rev-vdW-DF2 + harmonic transition-state theory predicts that B diffusion toward the bulk at the Si/Ti-terminated (131) face of TiSi2 in the C54 phase (a < b < c convention, 1.4 B nm⁻², incorporation from the most stable surface site into the most stable subsurface site at depth ≤ 2.15 Å) (remark: not checked against measurements; a lower minimum on the outer side makes the barrier from there higher; the saddle leads to a state with a displaced host atom) has a decimal logarithm of the rate constant k in reciprocal seconds at 200 °C of 8.8, a decimal logarithm of the rate constant k in reciprocal seconds at 300 °C of 9.5 and a decimal logarithm of the rate constant k in reciprocal seconds at 400 °C of 10.0. transition-state theory on r2SCAN+rVV10 gives the reaction Si-C + H2S → Si-SH + H-C of one molecule with one Si-C bond in a-SiC:H (42 at.% H, Si40C44H60) (at a representative 1.9 Å Si–C bond, with the attacked Si coordinated by 4 C, and the leaving C by 2 H and 2 Si at 106°, 108° and 109° to that bond) (remark: not checked against measurements; the glass is a bond-switching model; other bonds change too; may be several orders of magnitude too high; the highest of 2 saddles; rough, as the saddle's unstable mode wasn't resolved; no tunnelling or back reaction) a log10 of the rate constant in s⁻¹ from the pre-reaction complex at 25 °C of -39.6 and a decadic logarithm of the rate in s⁻¹, normalised per bond, with the dissolved molecules in equilibrium with 1 bar of gas at 25 °C of -57.4. RPBE + harmonic transition-state theory on rescaled rev-vdW-DF2 geometries and vibrations predicts that outward C diffusion at Ru(10-11) (1.5 C atoms/nm², from the lowest-energy site at a depth of 2.15–4.3 Å to the lowest-energy site within 2.15 Å below the surface) (remark: the same calculation in rev-vdW-DF2 missed its lab check) has a decimal logarithm of the rate constant k in reciprocal seconds at 200 °C of -3.3, a decimal logarithm of the rate constant k in reciprocal seconds at 300 °C of -0.5 and a decimal logarithm of the rate constant k in reciprocal seconds at 400 °C of 1.5. rev-vdW-DF2 + harmonic transition-state theory predicts that inward diffusion of O at the Pt(111) surface (the most weakly bound atom of an adsorbed layer of 14.8 O atoms/nm² (7 per cell), with the others left on the surface, from its most stable site up to 2.15 Å deep to that 2.15 to 4.3 Å deep) (remark: not checked against measurements; a host atom moved far off its site; metastable, as a structure with a displaced host atom lies lower; the saddle leads to a state with a displaced host atom) has a decimal logarithm of the rate constant k in reciprocal seconds at 200 °C of -5.3, a decimal logarithm of the rate constant k in reciprocal seconds at 300 °C of -2.1 and a decimal logarithm of the rate constant k in reciprocal seconds at 400 °C of 0.2. transition-state theory on r2SCAN+rVV10 gives the reaction Al-O + HBr → Al-Br + H-O of one molecule with one Al-O bond in amorphous Al3O3N (at one 1.84 Å bond picked as typical, with the attacked Al bonded to 4 O and 1 N, and the leaving O to 3 Al at angles of 95° and 122° to the bond) (remark: not checked against measurements; a learned potential made the glass; other bonds change too; the search is unsure in glasses with a metal; the attacked bond doesn't fully break; no tunnelling or back reaction) a log10 of the rate constant in s⁻¹ from the pre-reaction complex at 400 °C of 10.1, a decadic logarithm of the rate in s⁻¹, normalised per bond, with the dissolved molecules in equilibrium with 1 bar of gas at 400 °C of -27.8, a log10 of the rate constant in s⁻¹ from the pre-reaction complex at 900 °C of 11.4 and a decadic logarithm of the rate in s⁻¹, normalised per bond, with the dissolved molecules in equilibrium with 1 bar of gas at 900 °C of -13.8. BEEF-vdW + harmonic transition-state theory on rescaled rev-vdW-DF2 geometries and vibrations predicts that outward H diffusion at Ti(0001) (H coverage 1.9 nm⁻², lowest-energy subsurface site (depth ≤ 2.15 Å) → lowest-energy adsorption site, no tunneling correction) (remark: the same calculation in rev-vdW-DF2 missed its lab check; magnetic, but relaxed without spin) has a decimal logarithm of the rate constant k in reciprocal seconds at 200 °C of 9.3, a decimal logarithm of the rate constant k in reciprocal seconds at 300 °C of 10.0 and a decimal logarithm of the rate constant k in reciprocal seconds at 400 °C of 10.5. RPBE + harmonic transition-state theory on rescaled rev-vdW-DF2 geometries and vibrations predicts that inward F transport at the ε-TaN(10-11) surface terminated by N (θ_F = 4.8 nm⁻² (4 atoms/cell), least-bound adatom, IS: lowest on-surface minimum, FS: lowest subsurface minimum at depth ≤ 2.15 Å, rest of the adlayer still adsorbed) (remark: not checked against measurements; the saddle leads to a state with a displaced host atom) has a decimal logarithm of the rate constant k in reciprocal seconds at 200 °C of -32.3, a decimal logarithm of the rate constant k in reciprocal seconds at 300 °C of -24.4 and a decimal logarithm of the rate constant k in reciprocal seconds at 400 °C of -18.8. transition-state theory on r2SCAN+rVV10 predicts that the reaction Si-O + HBr → Si-Br + H-O of one molecule with one Si-O bond in amorphous silicon oxyfluoride (SiOF) whose F atomic fraction is 7% (represented by Si36F8O68) (at one Si–O–Si linkage of 128°, 1.63 Å breaking bond selected for a low-energy final state, target Si bonded to 4 O, leaving O to 2 Si) (remark: not checked against measurements; the glass is a bond-switching model; may be several orders of magnitude too high; the highest of 2 saddles; no tunnelling or back reaction) has a log10 of the rate constant in s⁻¹ from the pre-reaction complex at 25 °C of -26.2 and a decadic logarithm of the rate in s⁻¹, normalised per bond, with the dissolved molecules in equilibrium with 1 bar of gas at 25 °C of -36.4. r2SCAN+rVV10 + harmonic transition-state theory on rescaled rev-vdW-DF2 geometries and vibrations predicts that outward transport of carbon atoms at the Al3Ti (110) facet terminated by aluminum (1.4 C atoms/nm², from the lowest-energy site at a depth of 2.15–5 Å to the lowest-energy site within 2.15 Å below the surface) (remark: not checked against measurements; a whole plane shifted sideways, so it may depend on the slab's size) has a decimal logarithm of the rate constant k in reciprocal seconds at 200 °C of -7.7, a decimal logarithm of the rate constant k in reciprocal seconds at 300 °C of -4.0 and a decimal logarithm of the rate constant k in reciprocal seconds at 400 °C of -1.5. RPBE + harmonic transition-state theory on rescaled rev-vdW-DF2 geometries and vibrations predicts that inward hopping of N at the Sc termination of ScSi(010) (c < a < b setting, N at 1.7 nm⁻², most stable surface site → most stable subsurface site ≤ 2.15 Å deep) (remark: not checked against measurements; run without spin, though it may be magnetic) has a decimal logarithm of the rate constant k in reciprocal seconds at 200 °C of -5.3, a decimal logarithm of the rate constant k in reciprocal seconds at 300 °C of -2.1 and a decimal logarithm of the rate constant k in reciprocal seconds at 400 °C of 0.1. RPBE + harmonic transition-state theory on rescaled rev-vdW-DF2 geometries and vibrations gives O migration at W(110) (toward the bulk) (θ_O = 10.5 nm⁻² (6 atoms/cell), least-bound adatom, IS: lowest on-surface minimum, FS: lowest subsurface minimum at depth ≤ 2.15 Å, rest of the adlayer still adsorbed) (remark: not checked against measurements; rough, as the saddle is mainly a motion of other atoms; the saddle leads to a state with another adatom moved) a decimal logarithm of the rate constant k in reciprocal seconds at 200 °C of -28.3, a decimal logarithm of the rate constant k in reciprocal seconds at 300 °C of -21.0 and a decimal logarithm of the rate constant k in reciprocal seconds at 400 °C of -16.0. rev-vdW-DF2 + harmonic transition-state theory predicts that outward migration of boron at the Al/Ru-terminated (110) surface of RuAl (1.3 B atoms/nm², from the lowest-energy site at a depth of 2.15–4.3 Å to the lowest-energy site within 2.15 Å below the surface) (remark: not checked against measurements) has a decimal logarithm of the rate constant k in reciprocal seconds at 200 °C of 3.2, a decimal logarithm of the rate constant k in reciprocal seconds at 300 °C of 5.0 and a decimal logarithm of the rate constant k in reciprocal seconds at 400 °C of 6.2. BEEF-vdW + harmonic transition-state theory on rescaled rev-vdW-DF2 geometries and vibrations predicts that inward diffusion of F at the Ru/Si-terminated CsCl-type RuSi(110) surface (1.4 F atoms/nm², from its most stable site on the surface to that up to 2.15 Å deep) (remark: not checked against measurements; the shallow and deep sites lie at nearly one depth; rough, as the saddle is mainly a motion of other atoms; the saddle leads to a state with a displaced host atom) has a decimal logarithm of the rate constant k in reciprocal seconds at 200 °C of -44.5, a decimal logarithm of the rate constant k in reciprocal seconds at 300 °C of -34.6 and a decimal logarithm of the rate constant k in reciprocal seconds at 400 °C of -27.7. transition-state theory on r2SCAN+rVV10 gives the reaction As-As + H2 → As-H + H-As of one molecule with one As-As bond in amorphous As2Se3 (at one 2.51 Å bond picked for a low transition state and as typical, with the attacked As bonded to 1 Se and 2 As, and the leaving As to 2 Se and 1 As at angles of 89° and 107° to the bond) (remark: not checked against measurements; a learned potential made the glass; other bonds change too; may be several orders of magnitude too high; no tunnelling or back reaction) a log10 of the rate constant in s⁻¹ from the pre-reaction complex at 25 °C of -18.8 and a decadic logarithm of the rate in s⁻¹, normalised per bond, with the dissolved molecules in equilibrium with 1 bar of gas at 25 °C of -26.2. RPBE + harmonic transition-state theory on rescaled rev-vdW-DF2 geometries and vibrations predicts that inward diffusion of F at the Pd(111) surface (1.7 F atoms/nm², from its most stable site on the surface to that 2.15 to 4.3 Å deep) (remark: not checked against measurements; the saddle leads to a state with a displaced host atom) has a decimal logarithm of the rate constant k in reciprocal seconds at 200 °C of -21.5, a decimal logarithm of the rate constant k in reciprocal seconds at 300 °C of -15.7 and a decimal logarithm of the rate constant k in reciprocal seconds at 400 °C of -11.6. r2SCAN+rVV10 + harmonic transition-state theory on rescaled rev-vdW-DF2 geometries and vibrations gives outward migration of H at the tetragonal MoSi2(110) surface with mixed Mo/Si termination (H adlayer of 9.3 atoms nm⁻² (5 per cell), least tightly bound atom moving from its most stable site in the top 2.15 Å back to the most stable site on the surface, others staying on the surface, no tunneling) (remark: not checked against measurements) a decimal logarithm of the rate constant k in reciprocal seconds at 200 °C of 10.7, a decimal logarithm of the rate constant k in reciprocal seconds at 300 °C of 11.2 and a decimal logarithm of the rate constant k in reciprocal seconds at 400 °C of 11.5. RPBE + harmonic transition-state theory on rescaled rev-vdW-DF2 geometries and vibrations predicts that outward migration of oxygen at the Ni/Si-terminated (010) surface of NiSi (axis convention b < a < c, 5.2 O atoms per nm² (3 per cell), most weakly bound atom from the most stable site within the top 2.15 Å below the surface to the most stable surface site, other atoms of the layer left on the surface) (remark: not checked against measurements; a whole plane shifted sideways, so it may depend on the slab's size; metastable, as a structure with a displaced host atom lies lower; a lower route may have been missed) has a decimal logarithm of the rate constant k in reciprocal seconds at 200 °C of 9.8, a decimal logarithm of the rate constant k in reciprocal seconds at 300 °C of 10.4 and a decimal logarithm of the rate constant k in reciprocal seconds at 400 °C of 10.8. BEEF-vdW + harmonic transition-state theory on rescaled rev-vdW-DF2 geometries and vibrations predicts that inward hopping of N at the Al termination of NiAl(100) (1.5 N/nm², most stable site at depth ≤ 2.15 Å → most stable site at 2.15–4.3 Å depth) (remark: not checked against measurements; run without spin, though it may be magnetic) has a decimal logarithm of the rate constant k in reciprocal seconds at 200 °C of 2.5, a decimal logarithm of the rate constant k in reciprocal seconds at 300 °C of 4.3 and a decimal logarithm of the rate constant k in reciprocal seconds at 400 °C of 5.6. RPBE + harmonic transition-state theory on rescaled rev-vdW-DF2 geometries and vibrations predicts that inward migration of fluorine at the stepped (321) surface of molybdenum (most weakly bound atom of a 10.8 atoms/nm² F adlayer (6 per cell), the rest remaining adsorbed, from its most stable subsurface site within 2.15 Å of the surface to its most stable site at a depth of 2.15–4.3 Å) (remark: not checked against measurements) has a decimal logarithm of the rate constant k in reciprocal seconds at 200 °C of 5.2, a decimal logarithm of the rate constant k in reciprocal seconds at 300 °C of 6.5 and a decimal logarithm of the rate constant k in reciprocal seconds at 400 °C of 7.5. BEEF-vdW + harmonic transition-state theory on rescaled rev-vdW-DF2 geometries and vibrations predicts that inward diffusion of H at the Al-terminated gamma-TiAl(110) surface (indices of the four-atom cell, the most weakly bound atom of an adsorbed layer of 10.2 H atoms/nm² (7 per cell), with the others left on the surface, from its most stable site up to 2.15 Å deep to that 2.15 to 5 Å deep, no tunneling) (remark: not checked against measurements) has a decimal logarithm of the rate constant k in reciprocal seconds at 200 °C of 7.4, a decimal logarithm of the rate constant k in reciprocal seconds at 300 °C of 8.4 and a decimal logarithm of the rate constant k in reciprocal seconds at 400 °C of 9.0. transition-state theory on r2SCAN+rVV10 predicts that the reaction Y-O + NH3 → Y-NH2 + H-O of one molecule with one Y-O bond in amorphous Y2O3 (at one 2.19 Å bond picked for a low transition state, with the attacked Y bonded to 6 O, and the leaving O to 3 Y at angles of 113° and 124° to the bond) (remark: not checked against measurements; a learned potential made the glass; other bonds change too; may be several orders of magnitude too high; the search is unsure in glasses with a metal; the attacked bond doesn't fully break; no tunnelling or back reaction) has a log10 of the rate constant in s⁻¹ from the pre-reaction complex at 25 °C of 11.0. transition-state theory on r2SCAN+rVV10 gives the reaction Ge-Se + NH3 → Ge-NH2 + H-Se of one molecule with one Ge-Se bond in glassy GeSe2 (single typical site: bond length 2.35 Å, Ge under attack with 4 Se neighbors, departing Se with 2 Ge neighbors and a bond angle of 107°) (remark: not checked against measurements; a learned potential made the glass; may be several orders of magnitude too high; the highest of 2 saddles; no tunnelling or back reaction) a log10 of the rate constant in s⁻¹ from the pre-reaction complex at 25 °C of -7.4 and a decadic logarithm of the rate in s⁻¹, normalised per bond, with the dissolved molecules in equilibrium with 1 bar of gas at 25 °C of -13.7. transition-state theory on ωB97M(2)//PBE0-D3(BJ) with Lindemann falloff gives the gas-phase reaction CH2CCHNH2 → CHCCHNH + H2 (remark: the same calculation in ωB97M-V missed its lab check on main-group rates) a log10(k/s⁻¹) at 300 °C and 100 Pa N2 of -14.8. RPBE + harmonic transition-state theory on rescaled rev-vdW-DF2 geometries and vibrations gives inward hopping of H at the Si termination of ZrSi2(021) (axes c < a < b, the most weakly bound atom of an adsorbed layer of 9.8 H atoms/nm² (6 per cell), with the others left on the surface, from its most stable site up to 2.58 Å deep to that 2.58 to 5.16 Å deep, no tunneling) (remark: not checked against measurements) a decimal logarithm of the rate constant k in reciprocal seconds at 200 °C of 9.5, a decimal logarithm of the rate constant k in reciprocal seconds at 300 °C of 10.2 and a decimal logarithm of the rate constant k in reciprocal seconds at 400 °C of 10.6. transition-state theory on r2SCAN+rVV10 gives the reaction B-N + HBr → B-Br + H-N of one molecule with one B-N bond in sp²-bonded amorphous BN (a single typical 1.48 Å bond between the attacked B (bound to 3 N) and the leaving N (bound to 3 B, angles to the bond 105° and 108°)) (remark: not checked against measurements; the glass is a bond-switching model; may be several orders of magnitude too high; the highest of 3 saddles; rough, as the saddle's unstable mode wasn't resolved; no tunnelling or back reaction) a log10 of the rate constant in s⁻¹ from the pre-reaction complex at 25 °C of -28.0 and a decadic logarithm of the rate in s⁻¹, normalised per bond, with the dissolved molecules in equilibrium with 1 bar of gas at 25 °C of -36.2. transition-state theory on r2SCAN+rVV10 gives the reaction Y-O + NH3 → Y-NH2 + H-O of one molecule with one Y-O bond in glassy Y2Si2O7 (one typical site: 2.3 Å bond, attacked Y with 7 O neighbors, leaving O with 4 Y neighbors, angles to the bond 98°, 105° and 125°) (remark: not checked against measurements; a learned potential made the glass; other bonds change too; the search is unsure in glasses with a metal; the attacked bond doesn't fully break; no tunnelling or back reaction) a log10 of the rate constant in s⁻¹ from the pre-reaction complex at 400 °C of -7.3, a decadic logarithm of the rate in s⁻¹, normalised per bond, with the dissolved molecules in equilibrium with 1 bar of gas at 400 °C of -13.7, a log10 of the rate constant in s⁻¹ from the pre-reaction complex at 900 °C of 1.2 and a decadic logarithm of the rate in s⁻¹, normalised per bond, with the dissolved molecules in equilibrium with 1 bar of gas at 900 °C of -5.9. BEEF-vdW + harmonic transition-state theory on rescaled rev-vdW-DF2 geometries and vibrations gives penetration of atomic phosphorus into the silicon-terminated (112) surface of tetragonal-phase WSi2 (1.2 × 10¹⁴ P atoms/cm², from the preferred adsorption site to the preferred site up to 2.15 Å below the surface) (remark: not checked against measurements; rough, as the saddle is mainly a motion of other atoms; the saddle leads to a state with a displaced host atom) a decimal logarithm of the rate constant k in reciprocal seconds at 200 °C of -38.1, a decimal logarithm of the rate constant k in reciprocal seconds at 300 °C of -29.3 and a decimal logarithm of the rate constant k in reciprocal seconds at 400 °C of -23.0. BEEF-vdW + harmonic transition-state theory on rescaled rev-vdW-DF2 geometries and vibrations gives near-surface diffusion of H deeper into Si/Ti-terminated Ti5Si3(0001) (hydrogen coverage 2.1 nm⁻², from the most favorable site at most 2.15 Å beneath the surface to the most favorable one 2.15–4.3 Å beneath it, neglecting quantum tunneling) (remark: not checked against measurements) a decimal logarithm of the rate constant k in reciprocal seconds at 200 °C of 8.4, a decimal logarithm of the rate constant k in reciprocal seconds at 300 °C of 9.2 and a decimal logarithm of the rate constant k in reciprocal seconds at 400 °C of 9.7. RPBE + harmonic transition-state theory on rescaled rev-vdW-DF2 geometries and vibrations gives outward diffusion of F at the Si-terminated TaSi2(10-12) surface (the most weakly bound atom of an adsorbed layer of 4.9 F atoms/nm² (5 per cell), with the others left on the surface, from its most stable site up to 2.15 Å deep to that on the surface) (remark: not checked against measurements; a host atom moved far off its site) a decimal logarithm of the rate constant k in reciprocal seconds at 200 °C of 9.8, a decimal logarithm of the rate constant k in reciprocal seconds at 300 °C of 10.3 and a decimal logarithm of the rate constant k in reciprocal seconds at 400 °C of 10.7. transition-state theory on r2SCAN+rVV10 gives the reaction Si-O + H2O → Si-OH + H-O of one molecule with one Si-O bond in amorphous TiSi2O6 (at one 1.61 Å bond picked as typical, with the attacked Si bonded to 4 O, and the leaving O to 1 Si and 1 Ti at an angle of 139° to the bond) (remark: not checked against measurements; a learned potential made the glass; other bonds change too; may be several orders of magnitude too high; the search is unsure in glasses with a metal; the attacked bond doesn't fully break; a higher saddle may lie on the way; no tunnelling or back reaction) a log10 of the rate constant in s⁻¹ from the pre-reaction complex at 25 °C of -12.4. rev-vdW-DF2 + harmonic transition-state theory gives outward migration of nitrogen at the Co/Si-terminated (100) surface of CoSi (least strongly bound atom of the N adlayer (5.1 nm⁻², 4 per cell), from its lowest-energy site within 2.15 Å below the surface to its lowest-energy adsorption site, other adatoms remaining on the surface) (remark: not checked against measurements; magnetic, but relaxed without spin; the saddle leads to a state with a displaced host atom) a decimal logarithm of the rate constant k in reciprocal seconds at 200 °C of 8.9, a decimal logarithm of the rate constant k in reciprocal seconds at 300 °C of 9.7 and a decimal logarithm of the rate constant k in reciprocal seconds at 400 °C of 10.2. transition-state theory on r2SCAN+rVV10 gives the reaction Hf-N + H2 → Hf-H + H-N of one molecule with one Hf-N bond in glassy Hf2Si2O5N2 (for a single 2.05 Å bond picked because its product lies low, with 3 N and 3 O on the attacked Hf and 1 Si and 2 Hf on the leaving N, at 116° and 130° to the bond) (remark: not checked against measurements; a learned potential made the glass; the search is unsure in glasses with a metal; the attacked bond doesn't fully break; no tunnelling or back reaction) a log10 of the rate constant in s⁻¹ from the pre-reaction complex at 400 °C of 9.6, a decadic logarithm of the rate in s⁻¹, normalised per bond, with the dissolved molecules in equilibrium with 1 bar of gas at 400 °C of -0.2, a log10 of the rate constant in s⁻¹ from the pre-reaction complex at 900 °C of 10.8 and a decadic logarithm of the rate in s⁻¹, normalised per bond, with the dissolved molecules in equilibrium with 1 bar of gas at 900 °C of 2.6.